CrRu2Ga (Fm-3m) | r2SCAN-L | cell volume per atom 13.3 Å3/atom
AlGa3P3As (Pm) | DFT-PBEsol | shear modulus (VRH average) 47.70 GPa | Young's modulus (Voigt–Reuss–Hill average) 119.6 GPa | ν (Hill average) 0.254 | estimated Vickers hardness (empirical correlation) 7.202 GPa | longitudinal wave velocity of the polycrystalline aggregate 5.990 km/s